Calculated properties

Calculations on ordered Zn0.25Hg0.75Se [Cm] with hybrid DFT (HSE06) (remark: doubtful: it includes the strain energy of another functional's geometry) yield an alloy formation enthalpy from the P63mc parent compounds ZnSe and HgSe of 16.98 meV/atom.